Computed values

Crystal; Symmetry; Case; Method; Remark; Result
diamond cubic Si; Fd-3m; Bi on Si's site next to Te on Si's site, net spin 0 μB at charge +3 and 1 μB at charge +2; DFT-r2SCAN; "one charge is never the lowest (negative U); the pair isn't bound at some charges; other motions may carry the capture; one charge would lose its carrier to a band; such barriers missed their lab check, and real ones can be far lower"; Marcus electron-capture barrier, q = +3 0.98 eV
theta-alumina; -; complex of N replacing O and an Al-site vacancy (NO–VAl), charge -2, spin 1, on the Al site with 4 O at a mean 1.77 Å and the O site with 3 Al at a mean 1.83 Å, about Cs symmetry, nucleus: Al with 6 O at 1.84 to 1.96 Å, part of the defect, 3.53 Å from the atom with the most spin; PBEsol on HSE06 geometries; -; "²⁷Al quadrupolar coupling constant 4.82 MHz; ∫(ρ↑ − ρ↓) dV over the atom's Voronoi cell 0.000 electrons"
amorphous In-Ga-Zn oxide (In:Ga:Zn = 10:1:1); -; "O atom (bonded to 2 In and 1 Zn; 3.59 Å from the defect) at an O vacancy with one H 2.3 Å away (charge -1; as H on metal; the missing O was bonded to 3 In; the metals nearest to the vacant site are In at 1.5 Å, In at 1.9 Å, In at 2.3 Å, In at 3.1 Å and In at 3.5 Å)"; DFT-r2SCAN; "such values missed their lab check; a learned potential made the glass; it may ionize in a larger cell; metals trap two of the electrons, and in HSE06 such forms are almost never as stable as charge +1"; "C_Q(¹⁷O) 4.02 MHz; EFG asymmetry parameter η 0.70"
reaction Pt(CH3)3Cp(g) + 71/4 O3(g) → Pt(s) + 8 CO2(g) + 21/4 H2(g) + 71/4 O2(g) + 7/4 H2O(g); -; -; CCSD(T) with measured sublimation enthalpies; -; change in enthalpy on reaction, ΔH, at 298 K -66.82 eV
oxygen vacancy (V_O) in amorphous indium tungsten zinc oxide with In:W:Zn = 3:1:2; -; averaged across sites; DFT-HSE06; "a learned potential made the glass; not checked against measurements; the RPA puts such levels lower in energy; single trapped electrons weren't searched, and may be lower in hybrids; some of its traps are shallow in r2SCAN, and may ionise in a larger cell; at some sites another trap is over 1 eV lower"; "(+2/0) transition level below the conduction band 0.24 eV; energy of the conduction band minimum relative to the (+2/0) transition level, after any downhill hop at each charge 0.16 eV"
Si4O5N2/Si(001) interface; -; "N atom (bonded to 3 Si at 1.74 to 1.85 Å; 3.0 Å from the defect's centre; 2.0 Å into the amorphous Si4O5N2 from the interface) at an N vacancy (charge +1; 1.6 Å into the amorphous Si4O5N2 from the interface) in a stack"; HSE06 ΔSCF; "atoms' shifts narrowly missed their lab check; one small model of the interface"; N 1s core-level shift relative to the same atom in the defect-free structure 0.22 eV
dissociation step *SiF3N(CH3)2 → *N(CH3)2 + *SiF3 on the (110) facet of CoSi2 terminated by both Co and Si; -; -; optB88-vdW//rev-vdW-DF2; "the same calculation in rev-vdW-DF2 missed its lab check; a lower path, on which other bonds change too, may exist"; "activation energy (Ea) relative to the adsorbed reactant state 0.76 eV; ETS relative to the gas-phase reactant 0.07 eV"
pristine rhodium (111) substrate; -; "C atom (bonded to H, 2 C and Zr; one of 5 alike) of intact adsorbed ZrCp(NMe2)3, adsorbate coverage of 1.01 per nm²"; r2SCAN ΔSCF on r2SCAN+rVV10 geometries; "not checked against measurements; the hole is probably overscreened in this small cell; a charge-transfer final state, so the main line may lie higher"; core-level C 1s binding-energy shift (relative to C bonded to H, 2 C and Zr in gaseous ZrCp(NMe2)3, after adding the adsorbate-free surface's work function) 0.37 eV